DFT results

Within LAK with a full core hole on r²SCAN geometries, an O atom (neighbours Ga at 1.84 Å (which has 3 O), In at 2.13 Å (6 O), In at 2.15 Å (6 O); 3.07 Å from the defect) at an O vacancy (charge 0; the missing O was bonded to 1 In, 1 Ga and 1 Zn; nearest metals Zn at 1.5 Å, Ga at 1.7 Å, In at 2.1 Å, Ga at 2.9 Å and Zn at 3.5 Å) in amorphous In-Ga-Zn oxide (In:Ga:Zn = 2:1:1) (1 eV broadening, energy scale calibrated to ZnO's measured peak) (remark: not checked against measurements; a learned potential made the glass) is found to have an O K-edge absorption cross section at the 1st of 4 peaks of 0.96 Mb, an O K-edge XAS peak cross-section (peak 2 of 4) of 0.68 Mb, an O K-edge XANES intensity at the top of peak 3 of 4 (as a cross section) of 0.77 Mb and an O K-edge XAS peak cross-section (peak 4 of 4) of 0.45 Mb.

An O atom (neighbours Ga at 1.82 Å (which has 4 O), Zn at 1.92 Å (4 O), In at 2.05 Å (5 O)) in low-density amorphous InGaZnO4 (4.75 g/cm³) (quenched, defect-free, sample ID 3, 1 eV broadening applied, energy calibrant: measured ZnO peak) was studied in r²SCAN with a full core hole (remark: not checked against measurements; a learned potential made the glass), where its O K-edge absorption cross section at the 1st of 4 peaks equals 1.03 Mb, its O K-edge XAS peak cross-section (peak 2 of 4) equals 0.95 Mb, its O K-edge XANES intensity at the top of peak 3 of 4 (as a cross section) equals 0.43 Mb and its O K-edge XAS peak cross-section (peak 4 of 4) equals 0.45 Mb.

An O atom (neighbours In at 1.99 Å (which has 4 O), In at 2.05 Å (5 O), In at 2.13 Å (6 O); 2.01 Å from the defect) at an O vacancy (charge +2; the missing O was bonded to 3 In; nearest metals In at 2.2 Å, In at 2.3 Å, In at 2.3 Å, In at 3.6 Å and In at 3.6 Å) in indium gallium oxide (amorphous, 3 In per 1 Ga) (convolved with a 1 eV broadening function, energies calibrated on the observed peak of ZnO) was studied in r²SCAN with a full core hole (remark: not checked against measurements; a learned potential made the glass), where its O K-edge absorption cross section at the 1st of 3 peaks equals 0.91 Mb, its O K-edge XAS peak cross-section (peak 2 of 3) equals 0.59 Mb and its O K-edge XANES intensity at the top of peak 3 of 3 (as a cross section) equals 0.50 Mb.

An O atom (neighbours Ga at 1.86 Å (which has 4 O), Ga at 1.87 Å (4 O), In at 2.18 Å (6 O)) in amorphous In-Ga-Zn-O (In:Ga:Zn = 4:2:3) (quenched, defect-free, sample ID 3, 1 eV broadening applied, energy calibrant: measured ZnO peak) was studied in r²SCAN with a full core hole (remark: not checked against measurements; a learned potential made the glass), where its O K-edge absorption cross section at the 1st of 3 peaks equals 1.03 Mb, its O K-edge XAS peak cross-section (peak 2 of 3) equals 1.08 Mb and its O K-edge XANES intensity at the top of peak 3 of 3 (as a cross section) equals 0.39 Mb.

An O atom (neighbours Ga at 1.86 Å (which has 4 O), Ga at 2.04 Å (5 O), Zn at 2.12 Å (4 O), In at 2.24 Å (6 O)) in amorphous In-Ga-Zn oxide (In:Ga:Zn = 2:1:2) (defect-free, quenched sample 2, 1 eV broadening, energy scale calibrated to ZnO's measured peak) was studied in r²SCAN with half a core hole (remark: not checked against measurements; a learned potential made the glass), where its O K-edge absorption cross section at the 1st of 2 peaks equals 1.37 Mb and its O K-edge XAS peak cross-section (peak 2 of 2) equals 0.64 Mb.

An O atom (neighbours Zn at 1.86 Å (which has 4 O), Zn at 1.89 Å (4 O), In at 2.08 Å (5 O)) in amorphous In-Ga-Zn-O (In:Ga:Zn = 1:1:4) (quenched, defect-free, sample ID 4, 1 eV broadening applied, energy calibrant: measured ZnO peak) was studied in r²SCAN with a full core hole (remark: not checked against measurements; a learned potential made the glass), where its O K-edge absorption cross section at the 1st of 3 peaks equals 0.83 Mb, its O K-edge XAS peak cross-section (peak 2 of 3) equals 0.89 Mb and its O K-edge XANES intensity at the top of peak 3 of 3 (as a cross section) equals 0.36 Mb.

An O atom (neighbours Zn at 1.94 Å (which has 4 O), In at 2.01 Å (5 O), In at 2.10 Å (6 O), Zn at 2.19 Å (4 O); 2.2 Å from the defect) at an O vacancy (charge +2; the missing O was bonded to 2 In, 1 Ga and 1 Zn; nearest metals Zn at 2.1 Å, In at 2.4 Å, Ga at 2.5 Å, In at 2.7 Å and Zn at 3.3 Å) in amorphous In-Ga-Zn-O (In:Ga:Zn = 3:1:1) (convolved with a 1 eV broadening function, energies calibrated on the observed peak of ZnO) was studied in r²SCAN with half a core hole (remark: not checked against measurements; a learned potential made the glass; includes a lasting rearrangement of the glass), where its O K-edge absorption cross section at the 1st of 3 peaks equals 1.11 Mb, its O K-edge XAS peak cross-section (peak 2 of 3) equals 0.81 Mb and its O K-edge XANES intensity at the top of peak 3 of 3 (as a cross section) equals 0.79 Mb.

An O atom (neighbours Zn at 1.90 Å (which has 5 O), In at 2.02 Å (5 O), In at 2.14 Å (6 O)) in amorphous In-Ga-Zn oxide (In:Ga:Zn = 5:1:3) (defect-free, quenched sample 4, 1 eV broadening, energy scale calibrated to ZnO's measured peak) was studied in LAK with a full core hole on r²SCAN geometries (remark: not checked against measurements; a learned potential made the glass), where its O K-edge absorption cross section at the 1st of 4 peaks equals 0.47 Mb, its O K-edge XAS peak cross-section (peak 2 of 4) equals 0.78 Mb, its O K-edge XANES intensity at the top of peak 3 of 4 (as a cross section) equals 0.72 Mb and its O K-edge XAS peak cross-section (peak 4 of 4) equals 0.43 Mb.

Within LAK with a full core hole on r²SCAN geometries, an O atom (neighbours Ga at 1.85 Å (which has 4 O), Ga at 1.85 Å (4 O), Ga at 2.25 Å (5 O)) in amorphous Ga2O3 (defect-free, quenched sample 1, 1 eV broadening, energy scale calibrated to ZnO's measured peak) (remark: not checked against measurements; a learned potential made the glass) is found to have an O K-edge absorption cross section at the 1st of 3 peaks of 1.15 Mb, an O K-edge XAS peak cross-section (peak 2 of 3) of 0.86 Mb and an O K-edge XANES intensity at the top of peak 3 of 3 (as a cross section) of 0.35 Mb.

An O atom (neighbours In at 2.09 Å (which has 5 O), In at 2.09 Å (6 O), In at 2.11 Å (5 O)) in amorphous In2O3 (quenched, defect-free, sample ID 1, 1 eV broadening applied, energy calibrant: measured ZnO peak) was studied in r²SCAN with a full core hole (remark: not checked against measurements; a learned potential made the glass), where its O K-edge absorption cross section at the 1st of 2 peaks equals 0.87 Mb and its O K-edge XAS peak cross-section (peak 2 of 2) equals 0.86 Mb.

An O atom (neighbours Zn at 1.91 Å (which has 4 O), In at 2.06 Å (5 O), In at 2.20 Å (6 O), Zn at 2.26 Å (5 O)) in amorphous In-Ga-Zn-O (In:Ga:Zn = 5:1:6) (quenched, defect-free, sample ID 2, 1 eV broadening applied, energy calibrant: measured ZnO peak) was studied in r²SCAN with a full core hole (remark: not checked against measurements; a learned potential made the glass), where its O K-edge absorption cross section at the 1st of 3 peaks equals 0.82 Mb, its O K-edge XAS peak cross-section (peak 2 of 3) equals 0.73 Mb and its O K-edge XANES intensity at the top of peak 3 of 3 (as a cross section) equals 0.65 Mb.

Within LAK with a full core hole on r²SCAN geometries, an O atom (neighbours Ga at 1.87 Å (which has 4 O), In at 2.08 Å (5 O), In at 2.48 Å (6 O)) in amorphous In-Ga-Zn-O (In:Ga:Zn = 1:3:2) (quenched, defect-free, sample ID 1, 1 eV broadening applied, energy calibrant: measured ZnO peak) (remark: not checked against measurements; a learned potential made the glass) is found to have an O K-edge absorption cross section at the 1st of 2 peaks of 1.01 Mb and an O K-edge XAS peak cross-section (peak 2 of 2) of 0.63 Mb.

Within r²SCAN with a full core hole, an O atom (neighbours Ga at 1.82 Å (which has 4 O), Zn at 1.89 Å (3 O), In at 2.11 Å (6 O)) in amorphous In-Ga-Zn oxide (In:Ga:Zn = 1:1:2) (defect-free, quenched sample 4, 1 eV broadening, energy scale calibrated to ZnO's measured peak) (remark: not checked against measurements; a learned potential made the glass) is found to have an O K-edge absorption cross section at the 1st of 3 peaks of 0.86 Mb, an O K-edge XAS peak cross-section (peak 2 of 3) of 0.71 Mb and an O K-edge XANES intensity at the top of peak 3 of 3 (as a cross section) of 0.81 Mb.

An O atom (neighbours Zn at 1.98 Å (which has 4 O), In at 2.13 Å (6 O), In at 2.19 Å (6 O), In at 2.23 Å (5 O)) in amorphous In-Ga-Zn oxide (In:Ga:Zn = 3:1:2) (defect-free, quenched sample 2, 1 eV broadening, energy scale calibrated to ZnO's measured peak) was studied in LAK with a full core hole on r²SCAN geometries (remark: not checked against measurements; a learned potential made the glass), where its O K-edge absorption cross section at the 1st of 4 peaks equals 0.81 Mb, its O K-edge XAS peak cross-section (peak 2 of 4) equals 0.92 Mb, its O K-edge XANES intensity at the top of peak 3 of 4 (as a cross section) equals 0.86 Mb and its O K-edge XAS peak cross-section (peak 4 of 4) equals 0.85 Mb.

Within LAK with a full core hole on r²SCAN geometries, an O atom (neighbours Zn at 1.94 Å (which has 4 O), Ga at 1.99 Å (5 O), In at 2.19 Å (6 O), In at 2.37 Å (6 O); 1.52 Å from the defect) at an O vacancy (charge +2; the missing O was bonded to 3 In and 1 Zn; nearest metals Zn at 2.1 Å, In at 2.2 Å, In at 2.3 Å, In at 2.3 Å and Ga at 3.4 Å) in amorphous In-Ga-Zn-O (In:Ga:Zn = 10:1:1) (convolved with a 1 eV broadening function, energies calibrated on the observed peak of ZnO) (remark: not checked against measurements; a learned potential made the glass) is found to have an O K-edge absorption cross section at the 1st of 2 peaks of 1.45 Mb and an O K-edge XAS peak cross-section (peak 2 of 2) of 0.62 Mb.

An O atom (neighbours Zn at 1.96 Å (which has 4 O), In at 2.18 Å (6 O), In at 2.26 Å (6 O), In at 2.38 Å (6 O); 3.27 Å from the defect) at an O vacancy (charge 0; the missing O was bonded to 1 In and 3 Zn; nearest metals Zn at 1.8 Å, Zn at 1.8 Å, Zn at 1.8 Å, In at 2.2 Å and Zn at 3.1 Å) in indium zinc oxide (amorphous, 1 In per 3 Zn) (convolved with a 1 eV broadening function, energies calibrated on the observed peak of ZnO) was studied in r²SCAN with half a core hole (remark: not checked against measurements; a learned potential made the glass; includes a lasting rearrangement of the glass), where its O K-edge absorption cross section at the 1st of 2 peaks equals 0.87 Mb and its O K-edge XAS peak cross-section (peak 2 of 2) equals 1.10 Mb.

An O atom (of a hydroxyl; neighbours Ga at 1.99 Å (which has 4 O), Zn at 2.03 Å (4 O), Zn at 2.15 Å (4 O); H at 0.969 Å; 0.97 Å from the defect) at interstitial H (charge +1; as a hydroxyl; nearest metals Ga at 2.4 Å, Zn at 2.4 Å, Zn at 2.6 Å, Ga at 3.2 Å and Zn at 3.4 Å) in amorphous In-Ga-Zn-O (In:Ga:Zn = 1:3:6) (convolved with a 1 eV broadening function, energies calibrated on the observed peak of ZnO) was studied in r²SCAN with a full core hole (remark: not checked against measurements; a learned potential made the glass), where its O K-edge absorption cross section at the 1st of 3 peaks equals 1.33 Mb, its O K-edge XAS peak cross-section (peak 2 of 3) equals 1.10 Mb and its O K-edge XANES intensity at the top of peak 3 of 3 (as a cross section) equals 0.51 Mb.

An O atom (neighbours Ga at 1.86 Å (which has 5 O), In at 2.05 Å (5 O), In at 2.24 Å (6 O)) in indium gallium oxide (amorphous, 1 In per 1 Ga) (quenched, defect-free, sample ID 3, 1 eV broadening applied, energy calibrant: measured ZnO peak) was studied in LAK with a full core hole on r²SCAN geometries (remark: not checked against measurements; a learned potential made the glass), where its O K-edge absorption cross section at the 1st of 4 peaks equals 0.80 Mb, its O K-edge XAS peak cross-section (peak 2 of 4) equals 0.88 Mb, its O K-edge XANES intensity at the top of peak 3 of 4 (as a cross section) equals 0.89 Mb and its O K-edge XAS peak cross-section (peak 4 of 4) equals 0.44 Mb.

An O atom (neighbours Ga at 2.00 Å (which has 5 O), Zn at 2.10 Å (5 O), In at 2.11 Å (5 O), In at 2.12 Å (5 O)) in amorphous In-Ga-Zn-O (In:Ga:Zn = 1:2:1) (quenched, defect-free, sample ID 2, 1 eV broadening applied, energy calibrant: measured ZnO peak) was studied in LAK with a full core hole on r²SCAN geometries (remark: not checked against measurements; a learned potential made the glass), where its O K-edge absorption cross section at the 1st of 4 peaks equals 0.79 Mb, its O K-edge XAS peak cross-section (peak 2 of 4) equals 0.84 Mb, its O K-edge XANES intensity at the top of peak 3 of 4 (as a cross section) equals 0.65 Mb and its O K-edge XAS peak cross-section (peak 4 of 4) equals 0.45 Mb.